Calculated properties

- CsNiCl3-type caesium cadmium bromide: r2SCAN+rVV10 bulk elastic modulus 18 GPa
- ZnSb2O4 (space group P42/mbc), (210) surface: DFT (r2SCAN) γ_surf 0.4 J/m2